Calculated properties

Task: estimate the G0W0@ωB97X-D3(BJ)//ωB97X-D3(BJ) result for gaseous GeCl2(C2H4) (name: dichloro(ethylene)germanium) (remark: not checked against measurements).
Answer: E_B of occupied level 11 (numbered from the HOMO, degenerate levels grouped) 20.5 eV, E_B of occupied level 12 (numbered from the HOMO, degenerate levels grouped) 24.1 eV, E_B of occupied level 13 (numbered from the HOMO, degenerate levels grouped) 25.1 eV and E_B of occupied level 14 (numbered from the HOMO, degenerate levels grouped) 25.3 eV

Q: What does B3LYP-D4/C-PCM give for the second transition state of Ge-Si bond rupture in Ge(OH)3-SiH3, modelling SiGe, by HF2⁻(aq) with NH4⁺(aq) (3 further explicit waters, etchant at 1 mol/L, its parts already together, associative path; at this point: Ge-Si breaks and 2 H transfers)?
A: The Ge(central)–Si(leaving) bond length is 3.638 angstrom and the imaginary frequency magnitude is 75 cm-1.

Task: estimate the rev-vdW-DF2//r2SCAN+rVV10 result for the ligand transfer O* + PCl3 → O-PCl2* + Cl*, which hands Cl to a top Y atom (originally bonded to 5 O) on clean (111) surface of bixbyite Y2O3 (1.94 nm² cell) (remark: not checked against measurements; a barrierless path may exist; a lower path may exist; the ligand ends on another atom).
Answer: forward activation barrier starting from the adsorbed reactant 0.12 eV, E_TS relative to the separated reactants -0.69 eV, activation barrier in the reverse direction 2.60 eV and highest overall barrier between any state and a later state on the energy profile 0.12 eV

Task: estimate the r2SCAN ΔSCF on r2SCAN+rVV10 geometries result for a surface Zn atom (bonded to 3 O, and to Cl of the adsorbate; 0.1 Å above the adsorbate-free surface's top heavy atom; one of 3 alike) beside the adsorbed product of the step TiCl3* → TiCl2* + Cl* (earlier: TiCl4 dissociates at its bond to Cl) on clean (10-10) surface of wurtzite ZnO (coverage 0.75 per nm²) (remark: its lab check passed, but had no case like this; the product may have lower forms).
Answer: Zn 2p3/2 core-level shift with respect to the substrate line 0.61 eV, Zn 2p3/2 initial-state shift vs. the substrate line 0.53 eV and final-state (screening) contribution to the Zn 2p3/2 binding energy shift from the substrate line 0.08 eV